DFT results

r2SCAN+rVV10 predicts that LaYbO₃ (perovskite) (stress-free, space group Pnma) (remark: not checked against measurements) has an Yb effective coordination number of 6, a largest Yb displacement magnitude u_max from ideal positions of 0.00 Å and a largest O displacement magnitude u_max from ideal positions of 0.75 Å. r2SCAN+rVV10 predicts that monoclinic (P21/c) ZrO2 with Yb on 18.8% of the cation sites and compensating vacancies on 4.69% of the O sites (stress-free, one quasi-random Zr26Yb6O61 cell) (remark: the monoclinic phase is strongly distorted) has an effective coordination number of ytterbium of 6.3, an average bond length l_av of Yb of 2.236 Å, an effective coordination number of zirconium of 6.4, an average bond length l_av of Zr of 2.133 Å, an effective coordination number of oxygen of 3.4 and an average bond length l_av of O of 2.151 Å. r2SCAN+rVV10 gives P42/nmc-phase HfO₂ whose cation sites are 18.8% Yb and whose O sites are 4.69% vacant, the vacancies compensating the dopant (stress-free, one quasi-random Hf26Yb6O61 cell) (remark: the tetragonal cell is distorted, and is tetragonal only on average; nearer to cubic than to tetragonal) an effective coordination number of ytterbium of 7.4, an average bond length l_av of Yb of 2.287 Å, an effective coordination number of hafnium of 6.8, an average bond length l_av of Hf of 2.140 Å, an effective coordination number of oxygen of 3.6 and an average bond length l_av of O of 2.161 Å. r2SCAN+rVV10 gives monoclinic (P21/c) HfO2 with Yb on 6.25% of the cation sites and compensating vacancies on 1.56% of the O sites (stress-free, one quasi-random Hf30Yb2O63 cell) an effective coordination number of ytterbium of 6.3, an average bond length l_av of Yb of 2.210 Å, an effective coordination number of hafnium of 6.7, an average bond length l_av of Hf of 2.125 Å, an effective coordination number of oxygen of 3.4 and an average bond length l_av of O of 2.129 Å.